Q: What does DFT (r2SCAN) give for a Zn atom (bonded to 4 O; 3.56 Å from the defect) at an O vacancy holding two H (charge +2; as one H on metal and a hydroxyl; the missing O was bonded to 1 In and 3 Zn; nearest metals In at 1.9 Å, Zn at 2.2 Å, Zn at 2.2 Å, Zn at 2.3 Å and In at 3.3 Å) in In-Zn-O in the amorphous phase (In:Zn at. ratio 1:3) (remark: such values missed their lab check; a learned potential made the glass)?
A: The quadrupole coupling C_Q of ⁶⁷Zn is 12.8 MHz and the field-gradient asymmetry η is 0.53.

Q: What does ωB97X-D3(BJ) give for the reactant complex of the gas-phase ligand exchange Ti(CH3)Cl3 + SiH3N(CH3)2 → Ti(N(CH3)2)(CH3)Cl2 + SiH3Cl (singlet)?
A: The Ti-Cl distance (bond that the reaction breaks) is 2.22 Å, the Ti-Cl Mayer bond order (bond that the reaction breaks) is 1.05, the Si-N distance (bond that the reaction breaks) is 1.78 Å, the Si-N Mayer bond order (bond that the reaction breaks) is 0.88, the Ti-N distance (bond that the reaction forms) is 2.45 Å and the Ti-N Mayer bond order (bond that the reaction forms) is 0.24.

Task: estimate the r2SCAN+rVV10 result for zinc blende ZnO with Ga on 4.17% of the cation sites and compensating vacancies on 2.08% of the cation sites (stress-free, one quasi-random Zn45Ga2O48 cell).
Answer: effective coordination number of Zn 4.0, mean bond length of Zn 1.964 Å, effective coordination number of Ga 4.0, mean bond length of Ga 1.856 Å, effective coordination number of O 3.9 and mean bond length of O 1.958 Å

Task: estimate the r2SCAN-D4/SMD//B3LYP-D4 result for the aqueous cleavage of the Si-N bond of Si(NHSiH3)(OH)2-NHSiH3 (a cluster model of silicon nitride) by HO2⁻ (keeping its O-O bond) (3 further explicit waters, etchant at 1 mol/L, associative path) (remark: this method missed its lab check).
Answer: Gibbs energy of the reactant complex relative to the separated reactants (25 °C) -14.4 kJ/mol, Gibbs energy of the first transition state relative to the separated reactants (Si-O forms, 25 °C) 26.0 kJ/mol, Gibbs energy of the first intermediate relative to the separated reactants (adduct, 25 °C) 11.2 kJ/mol, Gibbs energy of the second transition state relative to the separated reactants (H transfer, 25 °C) 39.5 kJ/mol, Gibbs energy of the second intermediate relative to the separated reactants (adduct, 25 °C) 16.9 kJ/mol and Gibbs energy of the third transition state relative to the separated reactants (Si-N breaks, 25 °C) 20.0 kJ/mol

Task: estimate the r2SCAN-D4/SMD//B3LYP-D4 with 12 explicit outer waters result for the aqueous equilibrium [Hg(C2H7NO)(H2O)3]²⁺ ⇌ [Hg(C2H7NO)(OH)]⁺ + 2 H2O + H⁺ (ligand, in any protonation state: ethanolamine) (remark: the same calculation in ωB97M-V/SMD missed its lab check; the method's mean absolute error on like measurements is 2.6 log units).
Answer: pKa at 25 °C 1.1

Q: What does PBEsol on r2SCAN geometries give for Cu diffusion via vacancies in IrSi (Pnma) (at a Si lattice site with a paired Si vacancy, cell axes ordered b < a < c, rich limits bounded by the pure elements or by spontaneously forming vacancies, no competing compounds included) (remark: the same calculation in r2SCAN missed its lab check; diffusion in real samples may be far faster)?
A: The activation energy of diffusion with equilibrium vacancies (Ir-rich) is 2.71 eV and the activation energy of diffusion with equilibrium vacancies (Si-rich) is 4.17 eV.

Task: estimate the HISS result for a Si dangling bond (backed by three C) near the interface of Al2O3 on 4H-SiC(0001) (0.9 Å into the 4H-SiC from interface 1, the Si face, (0001), of 4H-SiC against Al2O3, total charge 0, reaction: Si-H + H′2 → Si-H′ + HH′) (remark: one path at one site in one model; the same calculation in HSE06 missed its lab check).
Answer: energy of the initial state relative to the neutral passivated site alone and H2 in the gas 1.14 eV, energy of the transition state relative to the neutral passivated site alone and H2 in the gas 3.20 eV and energy of the final state relative to the neutral passivated site alone and H2 in the gas 1.15 eV

Q: What does DFT (PBEsol) give for the band of the bend of OH bonded to Ga and In (mixed with the scissor of SiH2 bonded to two O; the 2nd highest in wavenumber of 5 such; one mode per cell) at the reacting site after the step O-SiH2(NEt2)* + H2O → O-SiH2(OH)* + HNEt2 (earlier: SiH2(NEt2)2 binds at O-H and loses NEt2 as HNEt2) on amorphous InGaZnO4 with 6.9 OH per nm² (1.2 nm² cell) (remark: such values missed their lab check in r2SCAN+rVV10; one small patch, and a learned potential made the glass; the product may have lower forms)?
A: The harmonic wavenumber is 928 cm-1.

Task: estimate the HSE06 ΔSCF on r2SCAN geometries result for Ti on Hf's site next to interstitial Li in monoclinic HfO2 (P21/c) (charge +1, atom: Ti with 7 O at 1.91 to 2.49 Å and 1 Li at 2.37 Å, part of the defect) (remark: such values missed their lab check, which had only other elements).
Answer: core-level Ti 2p binding-energy shift (relative to Ti on Hf's site at charge 0) 0.30 eV

Q: What does LAK on r2SCAN geometries give for an In atom (bonded to 5 O; 3.96 Å from the defect) at an O vacancy holding one H (charge +1; as H on metal; the missing O was bonded to 3 In and 1 Ga; nearest metals Ga at 1.9 Å, In at 2.3 Å, In at 2.5 Å, In at 2.8 Å and In at 3.5 Å) in amorphous indium gallium zinc oxide with an atomic ratio of In:Ga:Zn = 10:1:1 (remark: such values missed their lab check, which had only other elements; a learned potential made the glass)?
A: The quadrupole coupling C_Q of ¹¹⁵In is 227 MHz.

Q: What does DFT (r2SCAN) give for an O atom (neighbours Ga at 1.91 Å (which has 4 O), Ga at 1.98 Å (5 O), In at 2.27 Å (6 O), In at 2.40 Å (3 O); 2.51 Å from the defect) at an O vacancy with one H 2.6 Å away (charge -1; as H on metal; the missing O was bonded to 2 In and 1 Ga; the metals nearest to the vacant site are In at 1.4 Å, In at 1.9 Å, Ga at 2.2 Å, In at 3.4 Å and In at 3.4 Å) in In-Ga-O in the amorphous phase (In:Ga at. ratio 2:1) (remark: not checked against measurements; a learned potential made the glass; metals trap two of the electrons, and in HSE06 such forms are almost never as stable as charge +1; without the cell's charged background, about 0.2 eV higher per unit of positive charge; with the core hole its sign may differ)?
A: The initial-state O 1s binding-energy shift (relative to its element's mean in the defect-free film) is 0.47 eV and the initial-state O 1s binding-energy shift (relative to the same atom without the defect) is 1.10 eV.

Q: What does transition-state theory with Eckart tunneling on ωB97M-V//ωB97X-D3(BJ) give for the gas-phase proton-transfer reaction GeH₄ + H₂O₂ → GeH₃OOH + H₂ (remark: this method missed its lab check on rates)?
A: The log10 of the reaction probability per collision (100 °C, high-pressure limit) is -27.7, the log10 of the reaction probability per collision (200 °C, high-pressure limit) is -22.7, the log10 of the reaction probability per collision (300 °C, high-pressure limit) is -19.3 and the log10 of the reaction probability per collision (400 °C, high-pressure limit) is -16.9.